First-principles data

With r2SCAN meta-GGA, we obtain for HfZrMnIr [No. 216] a CIE L* of 78, an a* value of -3, a colour coordinate b* of -2 and a C* value in CIELAB color space of 3.
With r2SCAN meta-GGA, we obtain for Sc4NiPd2Zn [No. 166] a CIE L* of 68, an a* value of 7, a colour coordinate b* of 9 and a C* value in CIELAB color space of 11.
With r2SCAN meta-GGA, we obtain for VFeB3 [No. 63] a CIE L* of 77, an a* value of 2, a colour coordinate b* of 2 and a C* value in CIELAB color space of 3.
Calculations on SrRhIrSn2 [No. 129] with r2SCAN meta-GGA yield a CIE L* of 78, an a* value of 1, a colour coordinate b* of 8 and a C* value in CIELAB color space of 8.
With r2SCAN meta-GGA, we obtain for HfPdGa2 [No. 123] a CIE L* of 77, an a* value of 1, a colour coordinate b* of 5 and a C* value in CIELAB color space of 5.
Calculations on LaPd5P2 [No. 71] with r2SCAN meta-GGA yield a CIE L* of 72, an a* value of 4, a colour coordinate b* of 0.00 and a C* value in CIELAB color space of 4.
Calculations on Ba2AgO2F2 [No. 139] with r2SCAN meta-GGA yield a CIE L* of 36, an a* value of 24, a colour coordinate b* of 17 and a C* value in CIELAB color space of 29.
With r2SCAN meta-GGA, we obtain for Sc3PdCu2In3 [P-62m] a CIE L* of 79, an a* value of -5, a colour coordinate b* of 14 and a C* value in CIELAB color space of 15.
Calculations on Ti3Ru4Ga [Pmmm] with r2SCAN meta-GGA yield a CIE L* of 81, an a* value of 0.00, a colour coordinate b* of -1 and a C* value in CIELAB color space of 2.
With r2SCAN meta-GGA, we obtain for Sc2HfAs2 [No. 127] a CIE L* of 73, an a* value of -2, a colour coordinate b* of 5 and a C* value in CIELAB color space of 6.
With r2SCAN meta-GGA, we obtain for V3MnRu2 [No. 123] a CIE L* of 80, an a* value of 0.00, a colour coordinate b* of 1 and a C* value in CIELAB color space of 1.
With r2SCAN meta-GGA, we obtain for V4SnGeN2 [No. 187] a CIE L* of 75, an a* value of 0.00, a colour coordinate b* of 4 and a C* value in CIELAB color space of 4.
With r2SCAN meta-GGA, we obtain for U2Co2In [P4/mbm] a CIE L* of 81, an a* value of 0.00, a colour coordinate b* of 4 and a C* value in CIELAB color space of 4.
With r²SCAN+rVV10, we obtain for IrPtBi4 [No. 10] a CIE L* of 82, an a* value of -1, a colour coordinate b* of 0.00 and a C* value in CIELAB color space of 1.
With r2SCAN meta-GGA, we obtain for Sr2RhPtZn [No. 44] a CIE L* of 73, an a* value of 2, a colour coordinate b* of 4 and a C* value in CIELAB color space of 4.
With r2SCAN meta-GGA, we obtain for Sr12Au6In [No. 204] a CIE L* of 80, an a* value of -9, a colour coordinate b* of 18 and a C* value in CIELAB color space of 20.